DFT results

formula; case; method; result
aqueous [CrO2(OH)2]; tetrahedral, singlet; ωB97M-V/SMD//B3LYP-D4 with no outer waters; "intrinsic atomic orbital partial charge on chromium 1.50 e; ⟨q_IAO⟩ of the OH ligands -0.29 e; avg. O(oxo) IAO charge -0.46 e; IAO charge on the most positive H 0.434 e"
[CrO₂Cl₂(OH)]⁻(aq); TBP geometry, singlet; ωB97M-V/SMD//B3LYP-D4 with no outer waters; "intrinsic atomic orbital partial charge on chromium 1.32 e; average intrinsic atomic orbital (IAO) charge per Cl ligand -0.52 e; avg. O(oxo) IAO charge -0.41 e; IAO partial charge of the OH ligand -0.46 e; IAO charge on the most positive H 0.390 e"